Computed values

When Ba2MnPd3As4 (P-4m2) is calculated with r2SCAN, the formation energy is -0.85 eV/atom. We ran r2SCAN on Hf6PtTe2 (P-62m, #189) and found that its shear modulus is 60.7 GPa, its Young's modulus is 158 GPa, its Poisson ratio is 0.31, its density is 13.3 g/cm³, its hydrostatic bulk modulus is 136 GPa and its universal anisotropy index is 0.06. When Nb3V3Ir2 (R32, #155) is calculated with r2SCAN, the plasma frequency is 3.91 eV, the rms Fermi velocity is 4.22 ×10⁵ m/s, the resistivity times mean free path is 14.1 ×10⁻¹⁶ Ω m², the lowest plasma frequency is 3.91 eV, the highest plasma frequency is 3.93 eV and the resistivity times mean free path along best axis is 14.1 ×10⁻¹⁶ Ω m². When Ba5Sn2Sb6 (Pbam, #55) is calculated with r2SCAN+rVV10, the band centre from the valence band top (filled shells, Sb 5s) is -8.62 eV, the electrons per atom (filled shells, Sb 5p) is 4.3 and the band centre from the valence band top (filled shells, Sb 5p) is -1.69 eV. We ran r2SCAN+rVV10 shifted to the HSE06 gap on SrCa2PbSe4 (P2/m, #10) and found that its refractive index at long wavelengths is 2.52, its electronic permittivity is 6.36, its refractive index at 589 nm is 2.72, its birefringence at long wavelengths is 0.037, its birefringence at 589 nm is 0.052 and its Abbe number is 10. When Th7Co3 (P63mc) is calculated with r2SCAN, the mean Bader charge (Th) is 0.67 e and the mean Bader charge (Co) is -1.55 e. When MnNpO4(OH)2 (P-1, #2) is calculated with r2SCAN, the volume is 10.7 Å³/atom. As measured, Cu2MgSnS4 (I-42m) has a band gap of 1.6 eV. We ran HSE06 on Cu2MgSnS4 (copper magnesium tin sulfide) (I-42m, #121) and found that its computed band gap is 1.48 eV.